We ran HSE06 on the $\mathrm{Mn_{Ni}}$ defect in L12 PtNi$_{3}$ in No. 221 (1 of 24 replaced) (remark: doubtful: the cell isn't fully relaxed) and found that its energy of substitution is -2.26 eV.

We ran r²SCAN+D3(BJ)-ATM on the $\mathrm{Zn_{As}}$ defect in AsSBr in No. 11 (1 of 8 replaced) and found that its energy of substitution is -0.75 eV.

We ran HSE06 on the $\mathrm{Ni_{Pt}}$ defect in Nb$_{6}$PtAg in No. 200 (1 of 4 replaced) (remark: doubtful: it includes the strain energy of another functional's geometry) and found that its energy of substitution is 2.05 eV.

We ran PBEsol on the $\mathrm{Co_{Ru}}$ defect (8-fold site) in Y$_{3}$NbRu$_{4}$ in No. 123 (1 of 16 replaced) and found that its energy of substitution is 0.20 eV.

When the $\mathrm{Cu_{Mg}}$ defect (site 2 of 2) in Mg$_{2}$SiO$_{4}$ in No. 164 (1 of 12 replaced) is calculated with r2SCAN, the energy of substitution is 5.14 eV.

When W replacing vanadium (W_V) in a sheet of PtVSe4 (1/6 substitution) is calculated with GAM (remark: doubtful: it includes the strain energy of another functional's geometry), the energy of substitution is 1.68 eV.

We ran r²SCAN+SOC on the $\mathrm{Bi_{S}}$ defect in 2H-NbS$_{2}$ in No. 194 (1 of 16 replaced) (remark: doubtful: it includes the strain energy of another functional's geometry) and found that its energy of substitution is 1.92 eV.

We ran SOGGA on the $\mathrm{Mg_{Ag}}$ defect in AgNiTe$_{2}$ in No. 166 (1 of 7 replaced) and found that its energy of substitution is -0.90 eV.

When the $\mathrm{I_{Te}}$ defect (site 1 of 2) in Y$_{4}$SnPTe$_{2}$ in No. 10 (1 of 8 replaced) is calculated with PET-MAD-S 1.6 (machine-learned potential), the energy of substitution is 0.62 eV.

When the $\mathrm{Be_{B}}$ defect in Li$_{2}$AlBS$_{4}$ in No. 82 (1 of 8 replaced) is calculated with r²SCAN+D3(BJ), the energy of substitution is 0.38 eV.

We ran PBEsol on the $\mathrm{Au_{Fe}}$ defect (next to 4 Co and 4 Fe) in Fe$_{7}$Co$_{2}$ in No. 164 (1 of 28 replaced) (remark: doubtful) and found that its energy of substitution is 1.05 eV.

When the $\mathrm{Zn_{Sn}}$ defect in ScPt$_{2}$Sn in No. 194 (1 of 8 replaced) is calculated with HSE06 (remark: doubtful), the energy of substitution is 0.54 eV.